Calculated properties

crystal  symmetry  case  functional  remark  electron effective mass m* [m₀]
MgSiN2  R3m  -3% biaxial strain in the (0001) plane  PBE  -  0.41
Ga4Te2SeS  P3m1  -  PBE+D3(BJ)  -  0.12
TaVMoO8  Cm  -3% biaxial strain in the (100) plane  r2SCAN  -  1.27
KLaZr2O6  I-42m  -  PBE  -  1.81
SnGeSi2O8  C2  -0.8% uniaxial strain along [100]  PBE+D3(BJ)  -  0.56
cesium strontium bromide (CsSrBr3)  P1  -  PBE  -  0.37
Hf2Zr3O10  R-3m  uniaxial [0001] strain of -3%, laterally clamped  PBE  -  0.88
HfWO5  I4mm  6 GPa  PBE  -  0.45
Pb2HfSnO6  P4/mmm  -  PW91  -  0.29
SnSiO4  F-43m  -  LDA  -  0.50
Ge2Si3  Cm  -  GLLB-SC  -  0.24
Li2CaTa2O7  I4/mmm  on the lattice of Li2SrTa2O7  PBE  -  0.44
titanium orthosilicate (TiSiO4)  Cmmm  -  PBE  -  0.83
CdSnSi2O6  C2/c  +1.2% (001) biaxial strain  PBEsol  -  1.88
Sc2TiSiO7  Cm  uniaxial [100] strain of +1%, laterally clamped  PBEsol  doubtful  3.07
YInN2  P-3m1  at 6 GPa  PBEsol  -  0.31
GeSn2N4  Pm  6 GPa  r2SCAN  -  0.18
Ag2TaNbO6  R3  -  PBE  -  0.88
Pb3Sn2Se2Te3  I4mm  under uniaxial strain of +3% in the [110] direction  PBEsol  doubtful: the gap is so narrow that the bands may be inverted  0.32
GeHf5N8  Pm  -  optB86b-vdW  doubtful  0.45
lead zirconate titanate 50/50 (Pb2ZrTiO6)  I4/m  +1.5% (001) biaxial strain  LDA  doubtful: the result may have an error that comes from the set-up or the analysis  0.76
CaCd2As2  P-3m1  -1.5% biaxial strain in the (0001) plane  PBEsol+D3  -  0.05
TiSSe  -  sheet  r2SCAN  -  1.61
KSbS2  R-3m  -  r2SCAN  -  0.26